Computed values

1. a-In–Ga–Zn–O with cation ratio In:Ga:Zn = 3:2:1, O atom (bonded to 2 In and 2 Ga; 2.72 Å from the defect) at an O vacancy (charge 0; the missing O was bonded to 1 In, 1 Ga and 2 Zn; nearest metals In at 1.7 Å, Zn at 1.9 Å, Zn at 2.2 Å, Ga at 2.6 Å and In at 3.6 Å): HSE06 on r2SCAN geometries (remark: such values missed their lab check; a learned potential made the glass; includes a lasting rearrangement of the glass; the sign means little, as η is near 1) ¹⁷O quadrupolar coupling constant C_Q -4.13 MHz
2. a-In-Ga-O (cation ratio In:Ga = 1:5), Ga atom (bonded to 6 O; to 5 O without the defect; 3.93 Å from the defect) at an O vacancy holding one H (charge +1; as H on metal; the missing O was bonded to 4 Ga; nearest metals Ga at 1.9 Å, Ga at 2.2 Å, Ga at 2.3 Å, Ga at 2.5 Å and Ga at 3.3 Å): HSE06 on r2SCAN geometries (remark: such values missed their lab check; a learned potential made the glass) ⁷¹Ga quadrupole coupling constant (C_Q) 19.1 MHz
3. intermediate complex in the ligand exchange MoO₂I₂ + TiCl₄ → MoO₂ClI + TiCl₃I in the gas phase, total spin 0, having both the existing and the new bonds: PBE0-D3(BJ)//ωB97X-D3(BJ) (remark: not checked against measurements) ΔH(298 K) relative to separated reactants 24.7 kJ/mol
4. reaction Pt(CH3)3(Cp)* → Pt(cyclo[CCHCHCHCH])(CH3)3* + H* on Si-terminated PtSi(011) (axes b < a < c) precovered with 15.8 Si per nm², 1.58 nm² surface supercell: r2SCAN+rVV10//rev-vdW-DF2 (remark: the same calculation in rev-vdW-DF2 missed its lab check on clean surfaces' barriers; the search may have missed a lower arrangement of the layer; the barrier may be far too high, as the top wasn't joined to the reactant; no saddle, as the path falls straight to the products) barrier along the proposed path, relative to the adsorbed reactant 0.76 eV, E_a,app along the proposed path (gas-phase reactant as reference) 0.08 eV
5. H_i defect in amorphous In-Si-Zn oxide, cation ratio In:Si:Zn = 3:1:2: DD-PBE0 (remark: a learned potential made the glass; not checked against measurements; in r2SCAN it would probably ionise first at some sites; a larger cell would probably lower r2SCAN's barrier at some sites) inter-site standard deviation of the lowest single-step barrier, metal-bound H to hydroxyl, charge -1 0.38 eV
6. an O vacancy with added 2 H near the interface of orthorhombic HfO2(100) on amorphous SiO2, 0.3 Å into the orthorhombic HfO2 from interface 1: HISS (remark: one site in one model; includes a wider rearrangement of the stack; not checked against measurements) E_bind(2 H) referenced to free atoms, positive for binding, q = +2 for both initial and final states 5.06 eV, E_bind(2 H) referenced to free atoms, positive for binding, q = +1 for both initial and final states 4.91 eV
7. amorphous In-Ga-Zn oxide (In:Ga:Zn = 1:3:2), O atom (bonded to 1 In, 1 Ga and 1 Zn; 2.74 Å from the defect) (the lower in coupling of 2 such) at an O vacancy (charge +2; the missing O was bonded to 2 Ga and 1 Zn; nearest metals Ga at 2.0 Å, Zn at 2.2 Å, Ga at 2.2 Å, Ga at 2.9 Å and Ga at 2.9 Å): HSE06 on r2SCAN geometries (remark: such values missed their lab check; a learned potential made the glass) ¹⁷O quadrupolar coupling constant C_Q 5.67 MHz
8. diamond cubic Si (space group Fd-3m), Pt on Si's site next to Sb on Si's site, charge 0, spin 1/2, about Cs symmetry, nucleus: Pt with 3 Si at 2.30 to 2.33 Å and 1 Sb at 2.55 Å, part of the defect and with the most spin: HSE06 hybrid DFT (remark: transition-metal guests' couplings missed their lab check; much of the isotropic part may be the PAW potential's error; the orbital term is left out, and may be large) ¹⁹⁵Pt isotropic hyperfine constant -313 MHz
9. MgO(100) with each replaced O exchanged for 2 F, 0.7 per nm², starting from the bare surface, recoil ejection of F from the surface, F recoil perpendicular to and away from the surface, site 1.86 Å below the outermost atom, 5 F–Mg surface bonds, cell area 1.41 nm², 0 K: r2SCAN+rVV10 on r2SCAN geometries (remark: not checked against measurements) unrelaxed removal energy of neutral F (all atoms fixed) 7.62 eV
10. amorphous In-Zn oxide (In:Zn = 1:3), O atom (neighbours Zn at 1.93 Å (which has 4 O), Zn at 2.03 Å (4 O), Zn at 2.11 Å (4 O), In at 2.15 Å (5 O); 2.37 Å from the defect) at an O vacancy with one H 3.5 Å away (charge -1; as H on metal; the missing O was bonded to 1 In and 3 Zn; the metals nearest to the vacant site are Zn at 1.5 Å, Zn at 2.0 Å, Zn at 2.1 Å, In at 2.1 Å and In at 3.5 Å): r2SCAN meta-GGA (remark: not checked against measurements; a learned potential made the glass; it may ionize in a larger cell; metals trap two of the electrons, and in HSE06 such forms are almost never as stable as charge +1; without the cell's charged background, about 0.2 eV higher per unit of positive charge; with the core hole its sign may differ) O 1s binding energy shift in the initial-state approximation, relative to the O mean in the pristine film -0.23 eV, initial-state ΔBE(O 1s) vs. the same atom without the defect -0.35 eV
11. Mo (space group Im3̄m), (100) cleavage through a layer of substitutional Ta on Mo sites, 2.52 Ta atoms/nm² (1 per 4 primitive surface cells), charge-neutral supercell, cleaved between atomic layers 1.58 Å apart: RPBE on rescaled r2SCAN geometries (remark: not checked against measurements; may be of another magnetic state) relaxed W_sep (total for the two surfaces) 6.06 J/m²
12. a-In–Ga–Zn–O with cation ratio In:Ga:Zn = 2:3:1, O atom (neighbours Ga at 1.99 Å (which has 5 O), Ga at 2.01 Å (6 O), In at 2.17 Å (5 O), In at 2.49 Å (6 O); 2.28 Å from the defect) at an O vacancy with one H 2.3 Å away (charge 0; as H on metal; the missing O was bonded to 2 In and 1 Ga; the metals nearest to the vacant site are Ga at 1.6 Å, In at 1.9 Å, In at 3.3 Å, In at 3.4 Å and Ga at 3.6 Å): HSE06 on r2SCAN geometries (remark: not checked against measurements; a learned potential made the glass; this form is never the stable one in HSE06) A_iso(¹⁷O) -52.1 MHz, ¹⁷O hyperfine principal value (smallest in magnitude) -37.5 MHz, intermediate-magnitude principal component of the oxygen-17 hyperfine interaction -37.7 MHz, ¹⁷O HFC tensor principal value of greatest magnitude -81.0 MHz
13. HfO₂:In (Pca2₁, 6.25% cation-site substitution, 1.56% of O sites vacant for charge balance), (111) epitaxial film, biaxial strain of 0%, alloy modelled by one Hf₃₀In₂O₆₃ SQS, spatially uniform switching where the spacer layers turn polar and the polar layers turn into spacers: DFT (PBEsol) (remark: not checked against measurements; another path to the same state is lower) ferroelectric switching barrier 84.4 meV per formula unit
14. monoclinic Ga₂O₃, Al on the Ga site complexed with Fe on the Ga site (AlGa–FeGa), charge +1, spin 2, on the Ga site with 6 O at a mean 2.00 Å and the Ga site with 6 O at a mean 2.00 Å, about C1 symmetry, nucleus: Fe with 6 O at 1.86 to 2.18 Å, part of the defect and with the most spin: PBEsol on HSE06 geometries (remark: transition-metal guests' couplings missed their lab check; the ground state is unsure; the orbital term is left out, and may be large) isotropic ⁵⁷Fe hyperfine coupling constant A_iso -13.8 MHz, ⁵⁷Fe dipolar hyperfine parameter A_dip (A∥ = A_iso + 2A_dip) 4.08 MHz
15. bare Ni(111), ordered monolayer of the alkyne C14H26 (R-C≡CH → RCC* + ½ H2, R = dodecyl), 3.85 molecules per nm², 1 per cell: optB88-vdW on rev-vdW-DF2 geometries (remark: this kind of calculation missed its lab check; such changes were mostly too negative; noisy by about 0.05 eV) change in work function after coating (Δφ) -1.37 eV
16. Mo₃Al (space group Pm3̄n), Y on the Al site (YAl), chemical-potential range limited by precipitation of the pure elements or by vacancies forming spontaneously, without other compounds as competing phases: r2SCAN meta-GGA (remark: not checked against measurements) solution energy of Y under Mo-rich conditions, relative to bulk Y 2.92 eV, solution energy of Y under Al-rich conditions, relative to bulk Y 3.94 eV
17. pre-reactive complex for the protonolysis reaction Al(CH₃)₂Cl + CH₃SH → Al(CH₃S)(CH₃)Cl + CH₄ in the gas phase, spin singlet: PBE0-D3(BJ)//ωB97X-D3(BJ) (remark: not checked against measurements) ΔH(298 K) relative to separated reactants -74.7 kJ/mol
18. a-In-Ga-O (cation ratio In:Ga = 2:1), Ga atom (bonded to 4 O; 2.54 Å from the defect) at interstitial H (charge -1; as H on metal; nearest metals In at 1.8 Å, In at 2.3 Å, Ga at 2.5 Å, In at 3.2 Å and Ga at 3.5 Å): r2SCAN meta-GGA (remark: such values missed their lab check; a learned potential made the glass; usually not the lowest form at this charge) ⁷¹Ga quadrupole coupling constant (C_Q) 18.8 MHz, EFG asymmetry parameter η 0.10
19. ZrSiO4 (space group I41/amd), Al on Si's site next to a vacancy of O, charge +2, spin 1/2, about C1 symmetry, nucleus: Si with 4 O at 1.61 to 1.68 Å, 3.31 Å from the atom with the most spin: r2SCAN on HSE06 geometries (remark: the isotropic part lacks core polarization) isotropic hyperfine constant a(²⁹Si) 1.60 MHz, anisotropic ²⁹Si hyperfine constant b (A∥ = a + 2b) -0.40 MHz
20. solid Fe2(C4H8S2)(CO)6 (C4H8S2 has SMILES CCC([S-])C[S-]), ordered model of a disordered molecular solid, P1̄ symmetry, primitive-cell Z = 4: r2SCAN+rVV10//rev-vdW-DF2 (remark: the same calculation in rev-vdW-DF2 missed its lab check on differences between like compounds) electronic sublimation energy (no vibrational corrections) 110.6 kJ/mol, estimated sublimation enthalpy ΔH_sub at 298 K (static ΔE_sub − 2RT) 105.6 kJ/mol
21. a 3-atom In cluster on Rh(111), lowest flat-lying form: DFT (PBEsol) r_min(In-In) within the cluster 3.13 Å, closest contact with a surface Rh atom 2.62 Å, Σq_Bader over the cluster atoms 1.10 e, net Hirshfeld spin moment of the cluster 0.0 Bohr magnetons, binding energy of the cluster to the surface, relative to the free cluster in the same frozen geometry (positive if bound) 8.09 eV
22. polar orthorhombic (Pca21) Hf0.75Zr0.25O2 with Ge on 6.25% of the cation sites, stress-free, one quasi-random Hf23Zr7Ge2O64 cell, uniform polarization reversal with the polar and spacer layers swapping roles: r2SCAN+rVV10 mean distance moved by the anions relative to the cations 0.481 Å, effective anion charge averaged over the switching path -1.92 e
23. α-cristobalite SiO₂(101) with a single-silanol density of 4.9 nm⁻², reaction O-H* + SnMe4 → O-SnMe3* + CH4 (first ligand exchange), 1.63 nm² surface cell: transition-state theory on HSE06-D3(BJ)//r2SCAN+rVV10 (remark: r2SCAN+rVV10 missed its lab check on barriers) log10 of the rate constant (s⁻¹) for reaction from the adsorbed state at 100 °C -3.5, log10 of the rate constant (s⁻¹) for reaction from the adsorbed state at 200 °C -0.3, log10 of the rate constant (s⁻¹) for reaction from the adsorbed state at 300 °C 1.8, log10 of the rate constant (s⁻¹) for reaction from the adsorbed state at 400 °C 3.2
24. cubic InP (space group F4̄3m), Si on the In site complexed with a vacant P site (SiIn–VP), charge +1, spin 1/2, about Cs symmetry, nucleus: P with 4 In at 2.54 to 2.59 Å, 6.62 Å from the atom with the most spin, mean of 2 alike: r2SCAN on HSE06 geometries (remark: the isotropic part lacks core polarization) A_iso(³¹P) 52.6 MHz, b(³¹P) (A∥ = a + 2b) 5.63 MHz
25. bare Al(111), ordered monolayer of the sulfonic acid C12H26O3S (R-SO3H → RSO3* + ½ H2, R = dodecyl), 3.63 molecules per nm², 1 per cell: optB88-vdW on rev-vdW-DF2 geometries (remark: not checked against measurements; a thicker slab binds a little more weakly) reaction energy per molecule relative to the uncoated surface and gas-phase molecules (negative = favorable) -3.62 eV
26. wurtzite AlN (space group P6₃mc), S on the N site complexed with Zn on the Al site (SN–ZnAl), charge +1, spin 1/2, about Cs symmetry, nucleus: N with 4 Al at 1.89 to 1.90 Å, 2.91 Å from the atom with the most spin, mean of 2 alike: HSE06 hybrid DFT l = 1 component of the spin population in the atom's PAW sphere 0.039 electrons
27. H at an interstitial site in amorphous Sn-Zn oxide (Sn:Zn = 1:1 at. ratio), averaged over sites: HSE06 (relaxed in HSE06) (remark: a learned potential made the glass; not checked against measurements; some of its traps are shallow in r2SCAN, and may ionise in a larger cell) reaction energy ΔE for converting the hydride to OH beside two trapped electrons in the -1 charge state -0.80 eV
28. hydroxylated hexagonal La2O3(0001), with 10.0 OH per nm², In atom (in C2H6In; bonded to 2 C, and to 2 O of the surface) of the adsorbed product of the step O-H* + InMe3 → O-InMe2* + CH4, coverage 0.83 per nm²: r2SCAN ΔSCF on r2SCAN+rVV10 geometries (remark: not checked against measurements; one of several forms of this termination; the surface is metastable, as it has a lower form; the product may have lower forms) initial-state contribution to the In 3d5/2 core-level shift relative to In bonded to 3 C in gaseous InMe3 -1.11 eV
29. clean (101̄0) surface of wurtzite ZnO, F atom (bonded to 2 Zn of the surface) of reacted HF (split into F (on Zn) and H (on O)), adsorbate coverage of 0.75 per nm²: r2SCAN ΔSCF on r2SCAN+rVV10 geometries (remark: not checked against measurements; other products may be lower) ΔBE(F 1s) vs. F bonded to H in HF(g) -5.43 eV, initial-state contribution to the F 1s core-level shift relative to F bonded to H in gas-phase HF -1.62 eV, core-hole screening part of the F 1s CLS relative to F bonded to H in an isolated HF molecule -3.81 eV
30. the transition state of the gas-phase protolysis SiH(CH3)2(NH2) + NH3 → SiH(CH3)(NH2)2 + CH4, singlet path: ωB97X-D3(BJ) r(H–C) for the bond being formed 1.57 Å, Mayer bond order (MBO) of the H–C bond being formed 0.37
31. alpha-Al2O3 (space group R-3c), Ta on Al's site, net spin 0 μB at charge +2 and 1 μB at charge +1: HSE06 hybrid DFT (remark: such energies were too low in their lab check) vertical emission energy for radiative electron capture at charge state +2 2.46 eV, vertical optical transition energy for electron ionization at q = +1 4.91 eV, vertical emission energy for radiative hole capture at charge state +1 3.21 eV, vertical valence-band-to-defect transition energy, initial charge +2 5.65 eV
32. C (space group Fd3̄m), (111) cleavage through a layer of interstitial Li, 1 Li per 4 primitive in-plane unit cells (planar density 4.56 × 10¹⁴ cm⁻²), electrically neutral cell, fracture plane between layers 1.54 Å apart, Li inside the crystal before fracture: r2SCAN meta-GGA partial charge on lithium from Bader analysis 0.80 e, shortest lithium-carbon distance 1.64 Å, sheet-normal dilatation 0.24 Å